First-principles data

1. first intermediate species in the splitting of the Si–O linkage of SiH$_2$(GeH$_3$)–OH (a molecular cluster model of SiGe) by HF attack in water, 3 further explicit waters, etchant at 1 mol/L, associative path; at this point: adduct: ωB97M-V/SMD//B3LYP-D4 Si–O(leaving group) Wiberg bond index 0.45, charge of the central Si in Knizia's intrinsic atomic orbital scheme 0.97 e, IAO atomic charge on the departing O atom -0.86 e, WBI(Si–F, new bond) 0.41
2. first transition state for Si-O bond cleavage by F⁻ in the SiO$_2$ cluster model SiF$_3$-OSi(OH)$_3$ in water, 6 further explicit waters, etchant at 1 mol/L, associative path; at this point: Si-F forms: ωB97M-V/SMD//B3LYP-D4 Si–O(leaving group) Wiberg bond index 0.78, charge of the central Si in Knizia's intrinsic atomic orbital scheme 2.10 e, IAO atomic charge on the departing O atom -1.02 e, Si-F Wiberg bond order (forming bond) 0.15
3. second transition state in the aqueous cleavage of the Si-O bond of Si(OH)F2-OH by F⁻ with NH4⁺, 3 further explicit waters, etchant at 1 mol/L, its parts already together, associative path; at this point: 2 H transfers: ωB97M-V/SMD//B3LYP-D4 Si–O(leaving group) Wiberg bond index 0.59, charge of the central Si in Knizia's intrinsic atomic orbital scheme 2.02 e, IAO atomic charge on the departing O atom -0.78 e
4. third transition state in the aqueous cleavage of the Si-O bond of SiF3-OAl(OH)2(H2O) (a cluster model of a silicate of Al) by acid hydrolysis with H3O⁺, 3 further explicit waters, etchant at 1 mol/L, associative path; at this point: Si-O breaks and H transfer: ωB97M-V/SMD//B3LYP-D4 Si–O(leaving group) Wiberg bond index 0.07, charge of the central Si in Knizia's intrinsic atomic orbital scheme 2.08 e, IAO atomic charge on the departing O atom -0.98 e
5. second transition state in the aqueous cleavage of the Si-O bond of Si(OH)3-OSi(NH2)3 (a cluster model of silicon oxynitride) by water (helped by H3PO4), 3 further explicit waters, etchant at 1 mol/L, associative path; at this point: 2 H transfers: ωB97M-V/SMD//B3LYP-D4 Si–O(leaving group) Wiberg bond index 0.37, charge of the central Si in Knizia's intrinsic atomic orbital scheme 1.88 e, IAO atomic charge on the departing O atom -0.89 e
6. the first transition state in the aqueous cleavage of the Si-O bond of Si(OH)2F-OSi(OH)3 (a cluster model of SiO2) by HF, 1 further explicit water, etchant at 1 mol/L, associative path; at this point: Si-F forms and H transfer: ωB97M-V/SMD//B3LYP-D4 Si–O(leaving group) Wiberg bond index 0.67, charge of the central Si in Knizia's intrinsic atomic orbital scheme 1.97 e, IAO atomic charge on the departing O atom -1.02 e, Si-F Wiberg bond order (forming bond) 0.24
7. second transition state in the aqueous cleavage of the Si-O bond of SiF3-OZr(OH)3 (a cluster model of a silicate of Zr) by acid hydrolysis with H3O⁺, 3 further explicit waters, etchant at 1 mol/L, associative path; at this point: H transfer: ωB97M-V/SMD//B3LYP-D4 Si–O(leaving group) Wiberg bond index 0.69, charge of the central Si in Knizia's intrinsic atomic orbital scheme 1.99 e, IAO atomic charge on the departing O atom -0.94 e
8. first transition state in the aqueous cleavage of the Si-O bond of SiH2(SiH3)-OH (a cluster model of silicon) by water (helped by H3PO4), 3 further explicit waters, etchant at 1 mol/L, associative path; at this point: Si-O forms and H transfer: ωB97M-V/SMD//B3LYP-D4 Si–O(leaving group) Wiberg bond index 0.49, charge of the central Si in Knizia's intrinsic atomic orbital scheme 0.80 e, IAO atomic charge on the departing O atom -0.76 e, Si-O Wiberg bond order (forming bond) 0.27